DFT results

According to DFT (r2SCAN), niobium (Nb) (Fddd) has an interband ε2 (3 eV) of 21 and an interband ε2 (5 eV) of 13. At the DFT (r2SCAN) level, LaAg3Si2 (C2/m) shows an interband ε2 (3 eV) of 11 and an interband ε2 (5 eV) of 8.1. According to DFT (r2SCAN), ordered TaGa0.5Al0.5 (Cmcm) has an interband ε2 (0.5 eV) of 56, an interband ε2 (0.75 eV) of 42, an interband ε2 (1 eV) of 39, an interband ε2 (1.25 eV) of 34, an interband ε2 (1.5 eV) of 28 and an interband ε2 (2 eV) of 24. According to DFT (r2SCAN), CeNi (Cmcm) has an interband ε2 (3 eV) of 18 and an interband ε2 (5 eV) of 6.7.